DFT (PBEsol) gives Ag2Cd2Ga2TeSe5 [P1] an energy of mixing from AgCdGaTe3 and AgCdGaSe3 in the Cc structure of -0.786 meV/atom. HSE06 hybrid DFT predicts that AgCdGaTe2Se [Cc, no. 9] has an energy of mixing from AgCdGaTe3 and AgCdGaSe3 in the Cc structure of -1.968 meV/atom.